SiMe4 adsorbed on dried amorphous SiO2, with strained, exposed Si and 1.4 free OH per nm², coverage 0.69 per nm², intact by r2SCAN+rVV10 (remark: one small patch, and a learned potential made the glass; the surface is metastable, as it has a lower form) -> nearest nonbonded approach of adsorbate H to surface Si 2.86 Å
low-density a-InGaZnO<sub>4</sub> (ρ = 5.53 g/cm³), In atom (bonded to 5 O; to 6 O without the defect; 2.52 Å from the defect) at interstitial H (charge -1; as a hydroxyl; nearest metals Zn at 2.4 Å, In at 2.5 Å, In at 2.5 Å, In at 2.6 Å and Ga at 2.9 Å) by HSE06 on r2SCAN geometries (remark: such values missed their lab check, which had only other elements; a learned potential made the glass; it may ionize in a larger cell; metals trap two of the electrons, and in HSE06 such forms are almost never as stable as charge +1) -> quadrupole coupling constant C_Q of ¹¹⁵In 299 MHz
SiN* → N* + Si* on Mo(321) by rev-vdW-DF2 (remark: the barrier may be too low, as DFT didn't follow the whole path) -> N-Si bond length in the transition state (breaking bond) 2.38 Å, TS imaginary mode frequency with a frozen slab (absolute value) 70 cm-1, total net Bader charge of the adsorbed species in the TS geometry -1.35 e, E<sub>ZPE</sub>(TS) − E<sub>ZPE</sub>(IS) -0.03 eV
AlClF2 adsorbed on Al-terminated Al3Ti(110) by detailed balance with unit sticking on rev-vdW-DF2 (remark: this method missed its lab check on binding energies) -> log10 of the desorption rate constant in s⁻¹ at 200 °C -5.5, log10 of the desorption rate constant in s⁻¹ at 300 °C -1.6, log10 of the desorption rate constant in s⁻¹ at 400 °C 1.1
two-atom system of uncharged Nb and Re in free space, lowest-energy state found, separate α and β spatial orbitals by scalar-relativistic r2SCAN (remark: spin-contaminated, so the true ground state's may differ) -> 2M_S at R = 1.4 Å 0.00, 2M_S at R = 2 Å 0.00
F⁻ + CFClCF⁺ ion-pair channel of gas-phase C<sub>2</sub>F<sub>3</sub>Cl under electron impact, parent molecule: chlorotrifluoroethylene by r2SCAN-D4//ωB97X-D3(BJ) (remark: not checked against measurements; a ground state's spin is unsure) -> thermodynamic threshold (T = 0 K) 11.43 eV
Ti [P63/mmc], O trapped at a vacancy, vacancies in equilibrium, under 1 bar of O2, if no compound forms by RPBE on rescaled r2SCAN geometries (remark: not checked against measurements; a site further from the vacancy may bind it more; beyond the dilute limit, so only a formal value) -> log10 of the oxygen solubility (atoms per host atom) at 100 °C 37.3, log10 of the oxygen solubility (atoms per host atom) at 400 °C 18.9, log10 of the oxygen solubility (atoms per host atom) at 800 °C 10.5
cleavage of the Ge(SH)<sub>2</sub>–SH bond in gas-phase Ge(SH)<sub>3</sub> by r2SCAN-D4//ωB97X-D3(BJ) (remark: not checked against measurements) -> dissociation energy at 0 K 1.45 eV
B2 LuCd, geometry optimized at the r²SCAN level by LAK + Boltzmann transport with a constant relaxation time (remark: the same calculation in r2SCAN missed its lab check on Hall coefficients for a constant mean free path; the mean Hall coefficient's sign depends on the scattering that is assumed) -> ordinary low-field Hall coefficient R<sub>H</sub> at 295 K (negative for electrons) 0.869 ×10⁻¹⁰ m³/C
reaction HN(CH3)2* → N(CH3)2* + H* on Si-terminated tetragonal MoSi2(112) precovered with 2.4 N(CH3)2 per nm², lateral cell area: 1.24 nm² by harmonic transition-state theory on optB88-vdW//rev-vdW-DF2 (remark: the same calculation in rev-vdW-DF2 missed its lab check on clean surfaces' barriers) -> log10 k<sub>f</sub>(200 °C) in s⁻¹ 3.5, log10 k<sub>f</sub>(300 °C) in s⁻¹ 5.2, log10 k<sub>f</sub>(400 °C) in s⁻¹ 6.4, log10 of the reverse rate constant in s⁻¹ at 300 °C, per site at unit coverages 1.4
gaseous Nb(NH2)4⁻, triplet, anion of: tetraamidoniobium by B2GP-PLYP-D3(BJ)//ωB97X-D3(BJ) (remark: a ground state's spin is unsure; the ion is at best metastable) -> relative electronic energy of the singlet (triplet = 0) -0.03 eV
clean W(110), reaction Mo(NMe2)4 → C8H23MoN4* + H* (by C-H scission; Mo(NMe2)4 = tetrakis(dimethylamido)molybdenum) at a full inhibitor layer of acetic acid (bound by AcOH → C2H3O2* + ½ H2; 7.4 per nm²), less one molecule per cell,, 10 Pa gas pressure, 1.48 nm² cell by transition-state theory on r2SCAN+rVV10 (remark: not checked against measurements; a product has no bond to the surface, and might desorb; an unconfirmed saddle; the inhibitors move aside, over an unknown barrier; with estimated vibrations) -> log10 of the net turnover frequency in s⁻¹ at 150 °C, neglecting competing reactions -26.6, log10 of the net turnover frequency in s⁻¹ at 250 °C, neglecting competing reactions -22.7, log10 of the net turnover frequency in s⁻¹ at 350 °C, neglecting competing reactions -20.0
beta-Si<sub>3</sub>N<sub>4</sub> [No. 176], B<sub>Si</sub> defect, -1 charge state, 1 × 10²⁰ defects per cm³, excluding scattering by free carriers, isotropic average by PBEsol (partly with r2SCAN force constants) + T-matrix and Boltzmann transport (remark: the same calculation in r2SCAN missed its lab check on dopants that give free carriers; the defect's scattering is probably a little low; this method makes the pure crystal's conductivity far too high) -> κ<sub>L</sub> (300 K, defect IFC perturbation only) 143 W/mK
gaseous Rh(CO)2(NO), name: dicarbonyl(nitrosyl)rhodium by ωB97M-V//ωB97X-D3(BJ) -> Rh 4d contribution to the hole orbital after ionisation without geometry relaxation 81 %, Rh 5s contribution to the hole orbital after ionisation without geometry relaxation 14 %, rms radius of the orbital vacated by ionization without geometry relaxation 1.2 Å
perovskite-structured BaSnO<sub>3</sub>, C2/c film in (111) orientation, strained -2% along both in-plane directions by DFT-LDA (remark: not checked against measurements; its symmetry isn't settled) -> deformation energy vs. the unstressed lattice 57.1 meV per formula unit, average in-plane stress (tensile positive) -6.9 GPa
TiN(111)/t-ZrO<sub>2</sub>(100)/TiN(111) capacitor (P42/nmc film, Ti-terminated electrodes) under short-circuit boundary conditions, 8 cation planes thick, clamped to the polar phase's lattice, pseudocubic indices, fourfold axis in the plane along the polar phase's long axis, rock-salt TiN strained to fit the film, abrupt single-domain model by PBEsol with a finer k-mesh on r2SCAN+rVV10 geometries (remark: the same calculation in HSE06 missed its lab check; a band edge is near the Fermi level in r2SCAN+rVV10, so carriers may spill into the film) -> electron barrier height averaged over both interfaces 0.18 eV, two-interface average hole barrier Φ<sub>h</sub> 3.87 eV
Si(111):H with one H per top Si, etch step (*Si)SiF3 → *SiF + SiF2(g) (SiF2 leaving; once the site has reacted with 2 HF), A = 1.15 nm² per surface cell by r2SCAN+rVV10 -> ΔZPE of the barrier -0.06 eV, ZPE correction to the reaction energy toward the non-interacting products -0.09 eV
gas-phase reaction Ge(NMe2)4 + H2O → Ge(NMe2)3(OH) + HNMe2 by transition-state theory on PBE0-D3(BJ) (remark: not checked against measurements; the barrier from the reactants' complex may be much higher) -> log10 of the reaction frequency per molecule (s⁻¹) in 100 Pa of co-reactant at 200 °C -4.9, log10 of the reaction frequency per molecule (s⁻¹) in 100 Pa of co-reactant at 300 °C -3.6, log10 of the reaction frequency per molecule (s⁻¹) in 100 Pa of co-reactant at 400 °C -2.6
two-atom system of uncharged H and Hg in free space, state: lowest found, energy reference: free atoms by scalar-relativistic ωB97M-V (remark: not checked against measurements) -> potential energy of interaction with the atoms 0.7 Å apart 45.12 eV, potential energy of interaction with the atoms 0.8 Å apart 26.76 eV, potential energy of interaction with the atoms 0.9 Å apart 15.96 eV, potential energy of interaction with the atoms 1 Å apart 9.385 eV, potential energy of interaction with the atoms 1.1 Å apart 5.306 eV, potential energy of interaction with the atoms 1.2 Å apart 2.772 eV
Cu/Cu(111), single adatom at a B-type step with alternating Cu and In edge atoms by transition-state theory on r2SCAN+rVV10 (remark: this method missed its lab check on barriers; the adatom is metastable, as it's lower once it enters or rearranges the surface; the added element's arrangement is assumed) -> step-edge diffusion hop rate per path along the lower side of the step at 25 °C 1.4e+06 s⁻¹, step-edge diffusion hop rate per path along the lower side of the step at 100 °C 2.5e+07 s⁻¹, step-edge diffusion hop rate per path along the lower side of the step at 250 °C 7.1e+08 s⁻¹, step-edge diffusion hop rate per path along the lower side of the step at 400 °C 4.5e+09 s⁻¹
sinoite (Si<sub>2</sub>N<sub>2</sub>O), V<sub>Si</sub> defect, μ<sub>tot</sub>(q = -3) = 1 μB, μ<sub>tot</sub>(q = -4) = 0 μB by DD-r2SCAN (remark: an unsure charge correction; such barriers missed their lab check, and real ones can be far lower) -> ΔE<sub>b</sub> for electron capture, q = -3 (classical, from potential energy curves along the configuration coordinate) 0.50 eV, Marcus barrier height for electron trapping at the defect with charge -3 0.56 eV
bond scission of adsorbed CH<sub>3</sub>Cl that gives CH<sub>3</sub>* and Cl* on rhodium (211) by r2SCAN+rVV10//rev-vdW-DF2 (remark: the same calculation in rev-vdW-DF2 missed its lab check; the slab's lower magnetic state isn't used) -> barrier height from the adsorbed reactant to the transition state 0.56 eV, E<sub>TS</sub> relative to the gas-phase reactant -0.49 eV
the reaction Zn(C2H5)2F* → Zn(C2H5)2* + F* on Ru(0001) by harmonic transition-state theory on RPBE//rev-vdW-DF2 (remark: only an estimate, as no saddle converged; a reactant or product has no intact minimum; further bonds break past the saddle) -> log10 k<sub>f</sub>(200 °C) in s⁻¹ 13.0, log10 k<sub>f</sub>(300 °C) in s⁻¹ 13.1, log10 k<sub>f</sub>(400 °C) in s⁻¹ 13.1
Ge [No. 227], ordered alloy formed by replacing 1 out of every 8 Ge atoms with Si, neutral Ge<sub>7</sub>Si supercell, space group P-43m, uniaxial tension along [111], all other stress components relaxed by DFT (PBEsol) -> σ<sub>true</sub> at 15% tensile strain 14.1 GPa, σ<sub>true</sub> at 17.5% tensile strain 14.4 GPa, σ<sub>true</sub> at 20% tensile strain 14.2 GPa, σ<sub>true</sub> at 22.5% tensile strain 13.9 GPa
gaseous SbCl3(PH3)⁻, doublet, in loosely held pieces, anion of: trichloro(phosphine)antimony by ωB97X-D3(BJ) -> zero point energy (ZPE) 0.766 eV, lowest harmonic frequency 19 cm-1, maximum harmonic wavenumber ν̃_max 2495 cm-1
zinc interstitial in amorphous CaMgSi<sub>2</sub>O<sub>6</sub>, mean of per-cell minimum-energy sites by r2SCAN+rVV10 on r2SCAN geometries (remark: not checked against measurements; a learned potential made the glass) -> transition level (+2/0) above E<sub>v</sub> 3.26 eV
4H-SiC, F<sub>i</sub>-V<sub>Si</sub> associate, 4H polytype, charge -1, spin 1, on the hexagonal site of Si, about Cs symmetry, nucleus: C with 4 Si at 1.87 to 1.90 Å, 2.93 Å from the atom with the most spin by r2SCAN on HSE06 geometries (remark: in a test radical the isotropic part was over 25% off the all-electron value) -> isotropic ¹³C hyperfine coupling constant 7.48 MHz, dipolar part of the ¹³C hyperfine interaction, (A∥ − A<sub>iso</sub>)/2 1.29 MHz
reaction Ir(acac)(CO)* → Ir(CO)* + acac* on Al/Ir-terminated IrAl(110), acac: acetylacetonate by r2SCAN+rVV10//rev-vdW-DF2 (remark: the same calculation in rev-vdW-DF2 missed its lab check; the barrier may be far too high, as the path may not begin at the reactant's lowest pose) -> barrier height from the adsorbed reactant to the transition state 1.08 eV
reaction WCl<sub>2</sub>(NH<sub>2</sub>)(g) + e⁻ → WCl(NH<sub>2</sub>)(g) + Cl⁻(g) by r2SCAN-D4//ωB97X-D3(BJ) (remark: not checked against measurements; a ground state's spin is unsure) -> thermodynamic threshold (T = 0 K) 1.11 eV
oxygen-deficient, yttrium-doped HfO<sub>2</sub> in the tetragonal P42/nmc structure (compensating vacancies on 1.56% of O sites, dopants on 6.25% of cation sites and filling one by one the adjacent cation layers stacked along b of the polar cell), unstrained Hf<sub>30</sub>Y<sub>2</sub>O<sub>63</sub> supercell by HSE06 on r2SCAN+rVV10 geometries (remark: not checked against measurements; the tetragonal cell is distorted, and is tetragonal only on average) -> highest occupied electronic level measured from that of the polar Pca2_1 structure, with energies lined up at the anions 0.03 eV, anion-aligned conduction band edge, with the polar Pca21 phase's conduction band edge as zero 0.96 eV
wurtzite GaN with Mg on 4.17% of the cation sites and Si on 4.17% of the cation sites, stress-free, one quasi-random Ga44Mg2Si2N48 cell, uniform polarization reversal through the layered hexagonal structure by HSE06 on r2SCAN+rVV10 geometries (remark: not checked against measurements) -> polarisation switching barrier 476.5 meV per formula unit
tetragonal P42/nmc HfO<sub>2</sub> with Sc and Ta substituting 6.25% and 6.25% of the cations, respectively, zero external stress, random alloy modelled by one Hf<sub>28</sub>Sc<sub>2</sub>Ta<sub>2</sub>O<sub>64</sub> SQS by r2SCAN meta-GGA (remark: the same calculation in r2SCAN+rVV10 missed its lab check; the tetragonal cell is distorted, and is tetragonal only on average; the cell is held, and may deform if free; functionals disagree widely) -> average clamped static dielectric constant 50.2, ε<sub>min</sub>^S (static, smallest principal value) 18.3, intermediate principal static κ at fixed strain 62.2, largest eigenvalue of the static dielectric tensor at fixed strain 70.1